When rhombohedral B2 O6 Pd1 Zn1 (R-3, No. 148) is calculated with r2SCAN+rVV10, the density is 5.29 g/cm³, the energy above competing phases is 19 meV/atom and the cohesive energy is 5.39 eV/atom. When CdSb2O6 (P2) is calculated with r2SCAN+rVV10, the net moment is 0.00 μB per atom. We ran PBEsol on Ba5Ga2 (Ibam) and found that its shear modulus is 10 GPa and its Young's modulus is 25 GPa. We ran DD-RSH-CAM with spin-orbit coupling on cubic Ca1 Cd1 Cl6 Cs2 (Fm-3m, No. 225) and found that its theoretical band gap is 7.68 eV. We ran r²SCAN on an O_i center in cubic Cu3 O4 Y1 (Pm-3n, No. 223) and found that its binding energy of one added O atom is -0.82 eV, its volume that one added O atom takes up is 7.7 Å³, its change of the cell's net moment with one O atom added is 0.49 μB and its size of the change of volume on adding one O atom is 7.7 Å³. When tetragonal Fe4 Ga1 (I4/m, No. 87) is calculated with r²SCAN, the density is 8.00 g/cm³, the energy above competing phases is 69 meV/atom, the cohesive energy is 4.33 eV/atom and the states at Fermi level is 0.62 per eV per atom. We ran r2SCAN+rVV10 on rhombohedral F2 N8 Y5 Zr4 (R-3m, No. 166) and found that its volume is 13.2 Å³ per atom. When Y2S3 (Pnma) is calculated with r²SCAN, the theoretical band gap is 1.11 eV. Experiment gives Y2S3 (monoclinic, P21/m) a band gap of 2.58 eV.